Computed values

With HISS, we obtain for a (100) film of Pd7In (about 8 Å thick, with Mg for the outermost In) a computed bandgap energy of 0.00 eV.

With HSE03, we obtain for the (110) surface of Mn2GaGe in I4mm (3.8 Å film) a computed bandgap energy of 0.00 eV.

With TPSS, we obtain for B₆Nb₂W in R-3m, rhombohedral a computed bandgap energy of 0.00 eV.

With r2SCAN+rVV10, we obtain for Ni3Au2CuSn6 in P-31m a computed bandgap energy of 0.00 eV.

Calculations on ClSbSr₄Te₂ in I4/mmm, tetragonal with hybrid DFT (HSE06) yield a computed bandgap energy of 1.78 eV.

With MVS, we obtain for Se₂Te in C2/m, monoclinic a computed bandgap energy of 0.81 eV.

With DFT (r2SCAN), we obtain for Ti3CuZn2 in P4/mmm a computed bandgap energy of 0.00 eV.

Calculations on ordered Mg₄Ta₁.₅Nb₀.₅O₉ in P3, trigonal with hybrid DFT (HSE06) yield a computed bandgap energy of 5.69 eV.

With rev-vdW-DF2, we obtain for MoSSe₃Te₂W₂ in Cm, monoclinic a computed bandgap energy of 0.77 eV.

With HISS, we obtain for a (001)-oriented As₂Ni₄Sc surface in P4₂/mnm, tetragonal (9.3 Å film) a computed bandgap energy of 0.00 eV.

Calculations on CaMgP₂Se₆ in R3, rhombohedral with r2SCAN+D3(BJ) yield a computed bandgap energy of 2.52 eV.

Calculations on a (10-10)-oriented NiAs-type NbS surface (14.1 Å film) with hybrid DFT (HSE06) yield a computed bandgap energy of 0.00 eV.

With hybrid DFT (HSE06), we obtain for a (010)-oriented AlGa₅N₃Sb₃ surface in Cm, monoclinic (5.6 Å film) a computed bandgap energy of 1.35 eV.

With hybrid DFT (HSE06), we obtain for O₄Sn₃ in Pbam, orthorhombic a computed bandgap energy of 1.70 eV. Experimentally, O4Sn3 (phase not stated) has an optical gap of 2.62 eV (hydrothermally grown microspheres).

Calculations on Cd4HgSeTe4 in P1 with SCAN yield a computed bandgap energy of 0.50 eV.

With DFT-LDA, we obtain for a (11-20)-oriented As₂Cu₂Y surface in P-3m1, trigonal (8.1 Å film) a computed bandgap energy of 0.00 eV.